hexagonal YCuSi [P6̄m2, no. 187] / TM / DOS within ~0.2 eV of E_F 0.567 states/eV per atom / average v_F 4.521 10⁵ m/s
rhombohedral PbZrO₃ [R3̄, no. 148] / r2SCAN+rVV10 / hole effective mass (harmonic mean over directions) 0.820 m₀
tetragonal BaAg₂F₁₂ [P4̄m2, no. 115] / vdW-DF-cx / formation energy from the elements -1.52 eV/atom
hexagonal NbSe₂ [P6₃/mmc, no. 194], Si atom occupying a Se lattice site (Si(Se)) (site 2 of 2), sublattice concentration 1/32 / r2SCAN+rVV10+SOC / DOS within ~0.4 eV of E_F 0.546 states/eV per atom
NbSeI3 [C2/c], Sb substituting for Se, 1 in 8 / r2SCAN+D3(BJ) / net magnetic moment of the simulation cell (spin only) 1 μ_B / maximum atom-resolved spin moment 0.252 μ_B
(0 0 1) orthorhombic Ba₅P₄ surface [Cmce, no. 64], 12.5 Å thick / PBEsol / ionization potential 2.07 eV
triclinic PbBiPO₅ [P1̄, no. 2] / MACE-MPA-0 (machine-learned potential) / atomic volume 16.1 Å³/atom
(1 0 0) tetragonal AuAgIn surface [P4/nmm, no. 129], 8.9 Å thick / BEEF-vdW (remark: doubtful: it includes the strain energy of another functional's geometry) / specific surface energy 0.65 J m⁻²
(1 0 0) tetragonal Mo₂RuNi surface [I4/mmm, no. 139], 7.6 Å thick / rMS-RPBEl (remark: doubtful: it includes the strain energy of another functional's geometry) / specific surface energy 3.00 J m⁻²
monoclinic Ti₃Pt₄Si₄ [C2/m, no. 12], neutral vacant Pt site (Va(Pt)), 33 atoms/cell / PBEsol / DOS within ~0.4 eV of E_F 0.570 states/eV per atom
Sc3S4 [Cmmm], Bi substituting for Sc (site 2 of 2), 1 in 12 / r²SCAN / substitution energy 5.62 eV
ScTa2Ga4, (101) film, about 13 Å thick (on the ordered crystal's own axes), with Zn for the outermost Ga / PBEsol / nearest-neighbor distance averaged over all atoms 2.654 Å / vertical distance between the top and bottom atoms 10.83 Å / minimum distance d_min from a substitution site to any atom in the rest of the slab 2.686 Å
LaPt2Zn4 [P42/mnm], (100) surface, 11.3 Å film / HSE06 (remark: doubtful: it includes the strain energy of another functional's geometry) / specific surface energy 1.51 J m⁻²
(1 0 0) monoclinic K₂Sn₃Te₅ surface [C2/m, no. 12], 13.6 Å thick / LDA (remark: doubtful: it includes the strain energy of another functional's geometry) / specific surface energy 0.22 J m⁻²
monoclinic Co₂Pt₅Ni₅ [C2/m, no. 12], Ga atom occupying a Pt lattice site (Ga(Pt)) (next to 8 Ni and 4 Pt), sublattice concentration 1/15 / HSE06 / maximum atom-resolved spin moment 2.398 μ_B
rubidium magnesium hydride (Rb3MgH5) [I4/mcm], K at the Rb position (8-fold site), on 1 of 12 sublattice sites / DD-RSH-CAM / calculated widest DOS gap near the Fermi level E_F 5.811 eV / calculated energy of the lowest unoccupied state relative to the highest occupied state 5.811 eV
tetragonal Ca₂Mg₃La [P4/mmm, no. 123], Sr atom occupying a La lattice site (Sr(La)), sublattice concentration 1/4 / PBEsol / DOS within ~0.4 eV of E_F 0.941 states/eV per atom
paraelectric SnPS₃, Te atom occupying a P lattice site (Te(P)), sublattice concentration 1/8 / r²SCAN / average of the 4 shortest interatomic distances from the doping site 2.494 Å
trigonal Ga₄Al₂P₃Sb₃ [P3m1, no. 156], neutral Ga-on-Al antisite defect (Ga(Al)) (next to 3 P and 1 Sb), supercell size: 36 atoms, reference: pure elements / AM05 (remark: doubtful: it includes the strain energy of another functional's geometry) / formation enthalpy 0.20 eV
PdPtGe [P63mc], As substituting for Ge, 1 in 12 / optPBE-vdW / DOS within ~0.4 eV of E_F 0.354 states/eV per atom
trigonal BaSi₂, Ta atom occupying a Ba lattice site (Ta(Ba)), dopant: Ta, 16.7% / MS0 / DOS within ~0.4 eV of E_F 0.359 states/eV per atom
orthorhombic In₂Al₂NAs₃ [Amm2, no. 38], neutral vacant As site (Va(As)) (site 2 of 2), 32 atoms/cell / r²SCAN / average outward movement of the atoms coordinating the defect site -0.121 Å / largest displacement of a host atom 0.539 Å
tetragonal Cd₂TeSe [P4̄m2, no. 115] / GLLB-SC / electron effective mass m* 0.08 m₀
Sc4Ge2O [I4/mmm], (100) surface, 6.2 Å film / HSE06 / vacuum work function 3.43 eV
monoclinic FrAgSnCl₂F₄ [C2, no. 5] / r2SCAN+SOC / electron effective mass m* 0.61 m₀
(1 1 0) tetragonal Ti₃CuZn₂ surface [P4/mmm, no. 123], 3.9 Å thick / HSE06 / calculated electronic band gap 0.00 eV
ScAgSn [P-6m2], (11-20) surface, 4.7 Å film / vdW-DF (remark: doubtful: it includes the strain energy of another functional's geometry) / specific surface energy 0.86 J m⁻²
trigonal AgAlS₂ [P3m1, no. 156] / WC / calculated widest DOS gap near the Fermi level E_F 1.658 eV / calculated energy of the lowest unoccupied state relative to the highest occupied state 1.658 eV; vs experimental value: AgAlS2 (chalcopyrite, I-42d): band gap = 3.13 eV
monoclinic Pt₂Mg₃ [C2/m, no. 12] / HSE06 / atomic volume 18.5 Å³/atom
monoclinic CuNiV₂O₇ [Cc, no. 9] / PBEsol+DMFT (remark: doubtful: differences from other cells or methods may come from unequal k-meshes, smearings or other settings) / calculated electronic band gap 2.46 eV
tetragonal PH₄Br [P4/nmm, no. 129], two-dimensional structure, number of layers: 3 / HISS / calculated E_g (direct) 5.028 eV
TeAsCl [P63mc] / PET-OMat-S+D3(BJ) (machine-learned potential) / bulk modulus 28 GPa